DFT results

Formula	Space group	Theory	Unscreened free-electron (Drude) plasma energy [eV]	Lowest of the three principal unscreened plasma energies [eV]	LSPR quality factor −ε′/ε″ (λ = 633 nm)	Solar absorptance at zero transmittance [%]	Visible light transmittance of a 10 nm film [%]	Width of the hyperbolic region [eV]
CoNi	No. 59	r²SCAN	6.86	6.46	0.42	29	15	0.00